Q: What does r2SCAN meta-GGA give for a freestanding 1.1-nm-thick (100)-oriented thin film of CuAl2 (copper dialuminide) (I4/mcm, No. 140) (11 atomic planes, both surfaces truncated at the Al plane 1.09 Å above the next Al plane, current in the [001] direction at 300 K, site-projected within atomic spheres)?
A: The ballistic conductance projected onto layer 1 from the top (Al), normalised to the total is 6.4 %, the ballistic conductance projected onto layer 2 from the top (Al), normalised to the total is 7.2 %, the ballistic conductance projected onto layer 3 from the top (Cu), normalised to the total is 15.8 %, the ballistic conductance projected onto layer 4 from the top (Al), normalised to the total is 6.0 %, the ballistic conductance projected onto layer 5 from the top (Al), normalised to the total is 6.3 % and the ballistic conductance projected onto layer 6 from the top (Cu), normalised to the total is 16.5 %.

Task: estimate the rev-vdW-DF2//r2SCAN+rVV10 result for the reaction GeH3* → GeH2* + H* (decomposition of an adsorbed fragment; the group's H moves to a surface Si atom that is three or more bonds from its site, and its Ge atom bonds to a surface Si atom that is bonded to its site) at the two atoms of one dimer (Si-GeH3 and Si-H) on otherwise adsorbate-free Si(001)-2×1 at −1.5% in-plane strain (slab model with a 2.29 nm² lateral cell) (remark: r2SCAN+rVV10 missed its lab check on barriers; a bare dimer is flat rather than buckled in some state; a lower path may exist; its electronic state is in doubt; other bonds change too; the path was followed in a higher electronic state).
Answer: activation energy barrier (Ea) 0.76 eV, activation energy of the reverse reaction 0.60 eV and overall kinetic barrier (largest cumulative energy climb between any state and a later one) 0.76 eV

Task: estimate the r2SCAN + Landauer transport result for Sc at the Σ11 (113)[1-10] symmetric tilt grain boundary in fcc Rh (substituting for Rh, 2.78 solute atoms per nm²) (remark: this method missed its lab check on pure metals' clean boundaries; may not be converged).
Answer: segregation-induced change in GB specific resistance 0.172 fΩ m², resistance–area product (RA) 0.366 fΩ m², mean electron reflectance 46.4 % and areal Landauer conductance 1.267 ×10¹⁵ S/m²

Task: estimate the r2SCAN meta-GGA result for an In atom (bonded to 5 O at 2.08 to 2.17 Å) in In2O3 in the amorphous phase (quenched, defect-free, sample ID 2) (remark: such values missed their lab check, which had only other elements; a learned potential made the glass).
Answer: QCC C_Q for In-115 204 MHz and η (EFG) 0.42

Task: estimate the CCSD(T)//ωB97X-D3(BJ) result for the reaction C2F3Cl(g) → CFClCF(g) + F(g) (parent molecule: chlorotrifluoroethylene) (remark: not checked against measurements).
Answer: dissociation energy at 0 K 5.40 eV

Q: What does r2SCAN+rVV10 on rev-vdW-DF2 geometries give for an ordered monolayer of the alcohol C8H18O (R-OH → RO* + H*, R = octyl, H* on a surface anion) on clean Cu2O(111) (remark: this kind of calculation missed its lab check; a non-stoichiometric surface may be more stable; at one density or more, not every molecule is bonded to the surface; at one density or more, protons moved, so the layer isn't quite the equation's product; at one density or more, includes a rearrangement of the surface)?
A: The surface density that minimises the energy per molecule, of the two values 3.23 and 4.84 is 3.23 molecules/nm².

Q: What does scalar-relativistic r2SCAN give for an isolated Co⁰–La⁰ atom pair (spin treatment: unrestricted, state: lowest found)?
A: The expectation value of S² at a separation of 0.3 Å is 0.00, the expectation value of S² at a separation of 0.35 Å is 0.00, the expectation value of S² at a separation of 0.4 Å is 0.00, the expectation value of S² at a separation of 0.45 Å is 6.02, the expectation value of S² at a separation of 0.5 Å is 6.01 and the expectation value of S² at a separation of 0.6 Å is 1.01.

Task: estimate the HSE06 + transition-state theory with r2SCAN prefactors result for H interstitial in amorphous In-Ga-Zn-O (In:Ga:Zn = 2:1:3) (162-atom supercell, sample 3) (remark: a learned potential made the glass; the activation energy is too high, to judge by measurements).
Answer: log₁₀ Dq (cm² s⁻¹), q = +1, at 100 °C -17.4, log₁₀ Dq (cm² s⁻¹), q = +1, at 200 °C -14.0, log₁₀ Dq (cm² s⁻¹), q = +1, at 300 °C -11.8 and log₁₀ Dq (cm² s⁻¹), q = +1, at 400 °C -10.2

Q: What does r2SCAN-D4//ωB97X-D3(BJ) give for the gas-phase dissociative electron attachment e⁻ + ZrCl3(NEt2) → ZrCl2(NEt2)⁻ + Cl (remark: not checked against measurements)?
A: The Eth (thermochemical, 0 K) is 4.43 eV.

Task: estimate the optB88-vdW//r2SCAN+rVV10 result for MoCl5 adsorbed on a full inhibitor layer of butanoic acid (bound by nPrCOOH + NH2* → C4H7O2* + NH3; 4.3 per nm²) on a-Si3N4 surface bearing 4.3 NH2 groups and 4.3 NH groups per nm² (1.16 nm² of surface per supercell) (remark: not checked against measurements; its electronic state is in doubt; one patch of a glass that a learned potential made; the slab has a lower form).
Answer: adsorption energy of the intact molecule, negative when bound -0.84 eV

Task: estimate the ωB97M-V/SMD//B3LYP-D4 with no outer waters result for the [Cu(NH3)2(H2O)4]2+ cation in aqueous media (octahedral coordination, spin doublet).
Answer: copper–ammonia Wiberg bond order 0.27, WBI_min(Cu–OH2) 0.09 and largest Cu–water Wiberg bond order 0.11

Task: estimate the r2SCAN meta-GGA result for an O atom (bonded to 2 In, 1 Ga and 1 Zn at 1.83 to 2.32 Å) in a-In–Ga–Zn–O with cation ratio In:Ga:Zn = 1:3:2 (quenched, defect-free, sample ID 3) (remark: such values missed their lab check; a learned potential made the glass; the sign means little, as η is near 1).
Answer: ¹⁷O quadrupole coupling C_Q (eQV_zz/h) 3.72 MHz and η (EFG) 0.98

Q: What does optB88-vdW//r2SCAN+rVV10 give for the reaction Hf(NMe2)4 → Hf(NMe2)3* + NMe2* (Hf(NMe2)4 = tetrakis(dimethylamido)hafnium) at a full inhibitor layer of butanethiol (bound by BuSH → C4H9S* + ½ H2; 6.1 per nm²), less one molecule per cell, on bare cobalt(0001) (1.47 nm² of surface per supercell) (remark: not checked against measurements; a structure isn't fully relaxed; a surface atom is drawn up, over an unknown barrier; from a constrained structure, not a true saddle)?
A: The TS energy relative to separated reactants is 3.85 eV and the energy barrier with respect to the adsorbed state is 4.66 eV.

Q: What does rev-vdW-DF2 on r2SCAN+rVV10 geometries give for the reaction Na-O + H2O → Na-OH + H-O of one molecule with one Na-O bond in amorphous Na2Si2O5 (at one 2.33 Å bond picked as typical, with the attacked Na bonded to 5 O, and the leaving O to 1 Si and 3 Na at angles of 94°, 101° and 113° to the bond) (remark: the same calculation in r2SCAN+rVV10 missed its lab check on reaction energies; a learned potential made the glass; other bonds change too; the search is unsure in glasses with a metal; the attacked bond doesn't fully break)?
A: The E(product) − E(empty glass) − E(free molecule) is 0.67 eV.

Task: estimate the PBEsol ΔSCF on r2SCAN+rVV10 geometries result for a surface Ru atom (bonded to 9 Ru, and to W of the adsorbate; level with the adsorbate-free surface's top heavy atom; one of 2 alike) beside the adsorbed product of the step W(CO)5* → W(CO)4* + CO* (earlier: W(CO)6 dissociates at its bond to CO) on clean (0001) surface of ruthenium (surface concentration Γ = 0.99 nm⁻²) (remark: its lab check passed, but had no case like this; the product may have lower forms).
Answer: Ru 3d5/2 core-level binding energy (CLBE, Fermi-level reference, aligned to one measured peak) 279.61 eV and EB(Ru 3d5/2) − EB(substrate Ru 3d5/2) -0.38 eV

Q: What does HSE06 on r2SCAN geometries give for an O atom (bonded to 1 In and 3 Zn; 2.91 Å from the defect) at interstitial H (charge +1; as a hydroxyl; nearest metals Zn at 2.2 Å, In at 2.5 Å, In at 2.5 Å, Zn at 2.7 Å and In at 2.8 Å) in amorphous In-Zn oxide (In:Zn = 5:1) (remark: such values missed their lab check; a learned potential made the glass)?
A: The ¹⁷O quadrupole coupling C_Q (eQV_zz/h) is -2.73 MHz.

Q: What does rev-vdW-DF2 give for the splitting of surface-bound Mo(NH3)F into surface-bound Mo(NH3) and one fluorine adatom on the (001) face of beta-Mo2N terminated by molybdenum and nitrogen (remark: this method puts whole depositions too far uphill)?
A: The reaction energy with each species adsorbed separately is 0.21 eV.

Q: What does r2SCAN+rVV10 give for single Cr atom on freestanding 1T-TiS2 monolayer with two S vacancies at nearest sites on opposite faces (remark: not checked against measurements; the empty opening is metastable; assumes that the spin changes freely; a lower state that displaces an atom of the sheet isn't counted; a site away from the opening is lower)?
A: The activation energy for penetration of the sheet from its lowest-energy site is 1.51 eV.

Task: estimate the scalar-relativistic r2SCAN result for an isolated Ru⁰–Hg⁰ atom pair (lowest electronic state found, interaction energy divided by the bare nuclear Coulomb repulsion) (remark: not checked against measurements).
Answer: screening function at an interatomic distance of 1.5 Å 0.000997, screening function at an interatomic distance of 1.6 Å 0.000710, screening function at an interatomic distance of 1.8 Å 0.000329, screening function at an interatomic distance of 2 Å 0.000137, screening function at an interatomic distance of 2.2 Å 4.61e-05 and screening function at an interatomic distance of 2.4 Å -1.59e-06

Q: What does r2SCAN meta-GGA give for Cu substituting for Al at the Σ5 (310)[001] symmetric tilt grain boundary in L1_2-Al3Sc (one solute per 1.06 nm² of boundary area) (remark: not checked against measurements)?
A: The solute binding energy at the most stable site relative to a substitutional site in bulk Al3Sc, negative if bound is -0.71 eV.

Task: estimate the RPBE//rev-vdW-DF2 result for the cyclo[CCCHCHCHCH](a) → cyclo[CCCCHCHCH](a) + H(a) step on a RuAl(100) slab with Al termination (remark: not checked against measurements).
Answer: reaction energy with each species adsorbed separately 0.93 eV

Task: estimate the ωB97M-V/C-PCM//B3LYP-D4 result for Si(OH)2F–OSiH3 + H3O⁺(aq) (Si–O acid hydrolysis, SiO2 cluster model) (with 4 extra explicit water molecules and 1 M etchant, via an associative route) (remark: this method missed its lab check; probably too high, as the hydronium must stay beside the bond).
Answer: overall free-energy barrier ΔG‡ (25 °C, largest climb from the reactants or any earlier minimum) 87.1 kJ mol⁻¹ and base-10 logarithm of the per-bond Eyring rate in s⁻¹ at 25 °C and an etchant concentration of 1 mol L⁻¹ -2.5

Q: What does transition-state theory on ωB97M-V//r2SCAN+rVV10 give for the reaction O-Hf(C5H5)(NMe2)2* + O3 → O-Hf(NMe2)2(C5H5O3)* (oxidant's insertion; following O-H* + HfCp(NMe2)3 → O-Hf(C5H5)(NMe2)2* + HNMe2; the grafted Hf is bonded to two O of the surface) on hydroxylated monoclinic-phase HfO2 (-111), OH site density 2.3 per nm² terminal plus 2.3 per nm² bridging (slab model with a 1.31 nm² lateral cell) (remark: not checked against measurements; a barrierless path may exist; its electronic state is in doubt; one determinant describes ozone poorly)?
A: The log10 of the rate in s⁻¹ per unoccupied site for gas-phase reactant at 1 Torr crossing the barrier at 100 °C is -6.3, the log10 of the rate in s⁻¹ per unoccupied site for gas-phase reactant at 1 Torr crossing the barrier at 200 °C is -4.6, the log10 of the rate in s⁻¹ per unoccupied site for gas-phase reactant at 1 Torr crossing the barrier at 300 °C is -3.5 and the log10 of the rate in s⁻¹ per unoccupied site for gas-phase reactant at 1 Torr crossing the barrier at 400 °C is -2.7.

Task: estimate the HSE06 ΔSCF on r2SCAN+rVV10 geometries result for a C atom (in C3H7O2Si; bonded to 3 H and Si; one of 2 alike) of the adsorbed product of the step O-SiMe2(NMe2)* + HCOOH → O-SiMe2(O2CH)* + HNMe2 (earlier: SiMe2(NMe2)2 binds at O-H and loses NMe2 as HNMe2) on α-cristobalite SiO2(101) with 4.9 single silanols per nm² (coverage 0.61 per nm²) (remark: its lab check passed, but had no case like this; the product may have lower forms).
Answer: EB(C 1s) (adsorbate-free surface E_vac = 0, calibrated to one experimental line) 290.12 eV

Q: What does PBE0-D3(BJ) give for the gas-phase reaction Ga(triaz)3 → Ga(triaz)2 + triaz (triaz: 1,3-diisopropyltriazenido) (remark: not checked against measurements)?
A: The BDE at 298 K is 340.0 kJ mol⁻¹ and the molar reaction entropy Δ_rS_m at 298 K and 1 bar is 246 J/(mol K).

Task: estimate the r2SCAN meta-GGA result for a nearest-neighbor O_i–Cl_C pair in 4H-silicon carbide (P63mc, No. 186) (ground-state structure at each charge state q) (remark: not checked against measurements).
Answer: V_rel (q = 0) 19.2 Å³, slope of the defect formation energy versus biaxial strain in the (001) plane (tensile positive) for charge state 0 -497 meV/%, strain derivative of the defect formation energy for uniaxial stress along [100] (tensile strain positive), charge state 0, minimum over defect orientations -229 meV/% and rate of change of the formation energy with uniaxial-stress tensile strain along [100], q = 0, highest value over orientations -139 meV/%

Q: What does r2SCAN-D4/SMD//B3LYP-D4 give for NH4⁺-assisted cleavage by F⁻ of the Ge–Si bond in a GeH2(SiH3)-SiH3 cluster representing SiGe in water (microsolvated by 3 additional H2O, c(preassociated etchant) = 1 mol/L, direct path without an adduct) (remark: this method missed its lab check)?
A: The Gibbs free energy of association of the separated reactants into the reactant complex at 25 °C is 30.5 kJ mol⁻¹, the Gibbs energy of the first transition state relative to the separated reactants (Ge-F forms, Ge-O forms and Ge-Si breaks, 25 °C) is 176.2 kJ/mol, the relative free energy of the post-cleavage intermediate carrying a new group on its center (25 °C, sum of isolated reactants set to zero) is 172.1 kJ mol⁻¹, the relative Gibbs energy of TS2 (hydrogen transfer, 25 °C, separated reactants as zero) is 164.2 kJ mol⁻¹ and the Gibbs free energy change from the separated reactants to the product complex at 25 °C is 61.7 kJ mol⁻¹.

Task: estimate the HSE06 (partly with r2SCAN force constants) + T-matrix and Boltzmann transport result for P on B's site in BN (F-43m) (neutral, 1e20 defects/cm³) (remark: the same calculation in r2SCAN missed its lab check; from a small supercell, whose images affect the defect strongly).
Answer: mean rate of pure mass-difference scattering of phonons by defects at 3 THz 0.059 ns⁻¹, mean rate of pure mass-difference scattering of phonons by defects at 4 THz 0.20 ns⁻¹, mean rate of pure mass-difference scattering of phonons by defects at 6 THz 1.3 ns⁻¹, mean rate of pure mass-difference scattering of phonons by defects at 8 THz 6.3 ns⁻¹, mean rate of pure mass-difference scattering of phonons by defects at 12 THz 100 ns⁻¹ and mean rate of pure mass-difference scattering of phonons by defects at 16 THz 85 ns⁻¹

Task: estimate the one-shot HSE06 on r2SCAN+rVV10 orbitals and geometries result for a freestanding (001) film of orthorhombic TiO2 (brookite, space group Pbca) with a thickness of 6 cation layers (Miller indices referred to a 9.2 × 5.4 × 5.1 Å cell, 5 H2O adsorbed per 50 Å² surface cell on each side) (remark: the same calculation in r2SCAN+rVV10 missed its lab check).
Answer: specific surface energy (mean of both faces, relative to the crystal and free H2O at 0 K) -0.27 J m-2 and energy of adsorption on the initially bare film, per H2O (negative when energetically favoured) -0.756 eV

Task: estimate the r2SCAN+rVV10 result for a bilayer of H-MoSTe (Te-Mo-S from the bottom) on WSe2 sliding from AbA BcB to AbA CaC stacking (bottom-up stacking notation, uppercase anions, strained into a commensurate 1×1 cell) (remark: not checked against measurements).
Answer: interlayer binding energy for AbA CaC stacking 21.56 meV Å⁻², sliding energy barrier from AbA CaC stacking 16.07 meV per unit cell, sliding barrier per area (initial stacking AbA CaC) 1.679 meV Å⁻², sliding barrier (out of AbA BcB stacking) 10.69 meV per unit cell and peak shear stress between the layers on leaving the AbA CaC registry 419 MPa

Task: estimate the ωB97M-V//ωB97X-D3(BJ) result for O⁻ formation from gas-phase RuOBr2⁻ by neutral loss of RuBr2 (remark: not checked against measurements; unsure, as CCSD(T) disagrees).
Answer: 0 K dissociation energy 5.80 eV

Task: estimate the B3LYP-D4/C-PCM with no outer waters result for aqueous [VOF2(OH)(H2O)]⁻ (distorted trigonal bipyramidal, doublet).
Answer: bond length r(O-H) at the H bearing the most positive charge 0.972 Å, zero-point energy correction 116.7 kJ mol⁻¹ and number of atoms directly bonded to the vanadium atom 5